Computed values

(110)-oriented zinc-blende aluminum monophosphide surface, film thickness 9.7 Å by r²SCAN (remark: doubtful: it includes the strain energy of another functional's geometry) → E_surf 1.0 J m-2
PdTa2Se5, two-dimensional (2D) nanosheet by WC → workfunction 5.1 eV
ordered CdSe0.2Te0.8 (Cm), neutral Cd vacancy (site 3 of 5), 30-atom simulation cell, with respect to the elemental phases by MACE-MPA-0 (machine-learned potential) → defect formation enthalpy ΔH_f 1.8 eV
CsSnBr3 (R-3m) by GGA-PBEsol → volume 38 Å^3/atom
Mo3ReS8 (Cm) by optB86b-vdW → calculated band gap E_g 0.0 eV
(111)-oriented Ta3Cu surface (Pm-3m), film thickness 9.3 Å by GGA-PBEsol → E_surf 2.5 J m-2
HfTeSe (P3m1), Cl at the Se position, 1 out of 9 by LDA+SOC → N(E) within ~0.4 eV of E_F 0.283 states/eV per atom
ditantalum pentoxide (Ta2O5) (Pmmn), (010) facet, film thickness 13.1 Å by optB86b-vdW (remark: doubtful: it includes the strain energy of another functional's geometry) → E_surf 0.9 J m-2